Task: estimate the DFT-r2SCAN result for Ba5Al (space group C2/m).
Answer: net moment 0.01 μB/atom

Q: What does DFT-r2SCAN give for tetragonal Cu<sub>2</sub>FeGeS<sub>4</sub> (space group I-4)?
A: The net moment is 0.00 μB/atom.

Q: What does DFT-r2SCAN give for Ti5In (space group Cmmm)?
A: The net moment is 0.00 μB/atom.

Task: estimate the DFT-r2SCAN result for orthorhombic CoRhSi (space group Cmcm).
Answer: net moment 0.00 μB/atom